Calculated properties

We ran r2SCAN+U on LiNi2O4 (space group P2/m, no. 10) and found that its maximum magnetic moment on an individual atom is 0.98 μ_B, its volume magnetization μ0M is 0.18 T and its energy change from FM to the most stable non-FM ordering is 1 meV per magnetic atom. We ran DFT (r2SCAN) on Mn4PbBi3 (space group P63/mmc) and found that its heat of formation is 0.00 eV/atom. We ran the learned potential PET-MAD (on structures that it relaxed and DFT didn't) on sodium chromate (space group Fd-3m, no. 227) (ion: Na, by: vacancy) and found that its MLIP energy barrier for sodium migration via the vacancy mechanism is 0.31 eV and its Na vacancy migration barrier for 3D diffusion (machine-learning potential) is 0.31 eV. When RbCrF3 (space group C2/c, no. 15) (transition: Curie) is calculated with r2SCAN+U fit to orders, the Curie-Weiss temperature from energy mapping is 128 K, the spin-wave bandwidth (total-energy mapping method) is 34 meV and the spin stiffness D (fit to magnetic orderings) is 28 meV Å². Measurements on RbCrF3 (phase not stated) find a Curie-Weiss temperature of 0 K (fitted 60-570 K). We ran r2SCAN+rVV10 on Ba3Zr3O6N2 (space group C2/m, no. 12) and found that its theoretical direct gap Eg^dir is 2.60 eV. When elpasolite Rb2NaAlF6 is calculated with r2SCAN, from the elastic constants, the polycrystalline P-wave velocity VP is 4.79 km/s, the polycrystalline transverse sound velocity is 2.76 km/s and the Debye temperature θD calculated from elastic constants is 377 K. When NaLuO2 (space group R-3m) is calculated with PBEsol, Reuss's bound at 300 K, the bulk modulus in the Reuss approximation at room temperature calculated with the PBEsol functional is 84.4 GPa. We ran r2SCAN+rVV10 on Ni2Te3O8 (space group C2/c, no. 15) and found that its mean atomic volume is 13.8 Å^3/atom.